[r2SCAN-D4//ωB97X-D3(BJ)] F⁻ + Rh(CO)₂⁺ ion-pair channel of gas-phase RhF(CO)₂ under electron impact (remark: not checked against measurements; a ground state's spin is unsure): thermochemical threshold energy at 0 K = 9.29 eV
[ωB97M-V//ωB97X-D3(BJ)] gas-phase ion-pair formation e⁻ + GaMe2(SMe) → GaMe2⁺ + SMe⁻ + e⁻ (remark: not checked against measurements): thermochemical threshold energy at 0 K = 7.65 eV
[PBE0-D3(BJ)//ωB97X-D3(BJ)] F⁻ + MnOF⁺ ion-pair channel of gas-phase MnOF₂ under electron impact (remark: not checked against measurements): thermochemical threshold energy at 0 K = 11.11 eV
[CCSD(T)//ωB97X-D3(BJ)] gas-phase dissociative ionization e⁻ + GaMe(AsH3) → Ga(AsH3)⁺ + CH3 + 2 e⁻ (remark: not checked against measurements): thermochemical threshold energy at 0 K = 8.02 eV
[CCSD(T)//ωB97X-D3(BJ)] the gas-phase dissociative ionization e⁻ + Ga(dmae) → Ga + dmae⁺ (rearranged) + 2 e⁻, dmae: 2-dimethylaminoethoxo (remark: not checked against measurements): thermochemical threshold energy at 0 K = 9.31 eV
[ωB97M-V//ωB97X-D3(BJ)] F⁻ + NbF₃⁺ ion-pair channel of gas-phase NbF₄ under electron impact (remark: not checked against measurements): thermochemical threshold energy at 0 K = 10.68 eV
[ωB97M-V//ωB97X-D3(BJ)] the gas-phase ion-pair formation e⁻ + GeF(dmamp) → GeF⁻ + dmamp⁺ (rearranged) + e⁻, dmamp: 1-dimethylamino-2-methyl-2-propoxo (remark: not checked against measurements): thermochemical threshold energy at 0 K = 8.47 eV
[PBE0-D3(BJ)//ωB97X-D3(BJ)] gas-phase dissociative ionization e⁻ + Sn(OH)(Me-amd) → Sn(Me-amd)⁺ + OH + 2 e⁻, Me-amd: N,N'-dimethylacetamidinato (remark: not checked against measurements): thermochemical threshold energy at 0 K = 9.46 eV
[ωB97M-V//ωB97X-D3(BJ)] the gas-phase dissociative electron attachment e⁻ + WO2Me → WO2 + CH3⁻ (remark: not checked against measurements; spin-contaminated): thermochemical threshold energy at 0 K = 3.37 eV
[r2SCAN-D4//ωB97X-D3(BJ)] reaction AlF(NH₂)₂(g) + e⁻ → Al(NH₂)₂⁺(g) + F(g) + 2e⁻ (remark: not checked against measurements): thermochemical threshold energy at 0 K = 13.50 eV
[B2GP-PLYP-D3(BJ)//ωB97X-D3(BJ)] gas-phase ion-pair formation e⁻ + CuCl(NCMe) → Cu(NCMe)⁺ + Cl⁻ + e⁻, NCMe: acetonitrile (remark: not checked against measurements): thermochemical threshold energy at 0 K = 7.11 eV
[ωB97M-V//ωB97X-D3(BJ)] the gas-phase dissociative ionization e⁻ + Rh(NH2)(chd) → Rh(NH2) + chd⁺ + 2 e⁻, chd: 1,3-cyclohexadiene (remark: not checked against measurements): thermochemical threshold energy at 0 K = 10.59 eV
[B2GP-PLYP-D3(BJ)//ωB97X-D3(BJ)] dissociative electron attachment to gas-phase GeCl₂Br yielding GeCl₂⁻ + Br (remark: not checked against measurements): thermochemical threshold energy at 0 K = -0.03 eV
[ωB97M-V//ωB97X-D3(BJ)] the gas-phase dissociative ionization e⁻ + V(OMe)2 → V(OMe)⁺ + OCH3 + 2 e⁻ (remark: not checked against measurements): thermochemical threshold energy at 0 K = 11.13 eV
[B2GP-PLYP-D3(BJ)//ωB97X-D3(BJ)] gas-phase dissociative ionization e⁻ + GeH3(vinyl) → GeH2(vinyl)⁺ + H + 2 e⁻ (remark: not checked against measurements): thermochemical threshold energy at 0 K = 10.51 eV
[PBE0-D3(BJ)//ωB97X-D3(BJ)] gas-phase ion-pair formation e⁻ + SiH2(OSiMe3) → SiH2⁻ + OSiMe3⁺ (rearranged) + e⁻ (remark: not checked against measurements): thermochemical threshold energy at 0 K = 9.33 eV
[PBE0-D3(BJ)//ωB97X-D3(BJ)] the gas-phase dissociative ionization e⁻ + OMCTS → C7H21O4Si4⁺ (SMILES C[Si]1O[Si](C)(C)O[Si](C)(C)O[Si](C)(C)O1) + CH3 + 2 e⁻, parent molecule: octamethylcyclotetrasiloxane (remark: not checked against measurements): thermochemical threshold energy at 0 K = 9.53 eV
[r2SCAN-D4//ωB97X-D3(BJ)] gas-phase dissociative electron attachment e⁻ + ZnH(SMe) → ZnH⁻ + SMe (remark: not checked against measurements): thermochemical threshold energy at 0 K = 2.52 eV
[PBE0-D3(BJ)//ωB97X-D3(BJ)] fragmentation of gaseous (CH₂SiH₃)₂ into SiH₃CH₂CH₂ and SiH₃⁻ upon electron capture, parent molecule: 1,4-disilabutane (remark: not checked against measurements): thermochemical threshold energy at 0 K = 2.03 eV
[PBE0-D3(BJ)//ωB97X-D3(BJ)] the gas-phase ion-pair formation e⁻ + RuCl2(CO)3 → RuCl(CO)3⁺ + Cl⁻ + e⁻ (remark: not checked against measurements): thermochemical threshold energy at 0 K = 7.49 eV
[PBE0-D3(BJ)//ωB97X-D3(BJ)] gas-phase dissociative electron attachment e⁻ + FeCpH(CO)2 → FeCp(CO)2 + H⁻ (remark: not checked against measurements): thermochemical threshold energy at 0 K = 1.89 eV
[ωB97M-V//ωB97X-D3(BJ)] gas-phase dissociative ionization e⁻ + AlMeBr2 → AlMeBr + Br⁺ + 2 e⁻ (remark: not checked against measurements): thermochemical threshold energy at 0 K = 16.08 eV
[PBE0-D3(BJ)//ωB97X-D3(BJ)] gas-phase DEA reaction SnH₂(NH₃) + e⁻ → SnH(NH₃) + H⁻ (remark: not checked against measurements): thermochemical threshold energy at 0 K = 2.07 eV
[B2GP-PLYP-D3(BJ)//ωB97X-D3(BJ)] gas-phase dissociative electron attachment e⁻ + WO2H(OiPr) → WO2(OiPr)⁻ + H (remark: not checked against measurements): thermochemical threshold energy at 0 K = 1.50 eV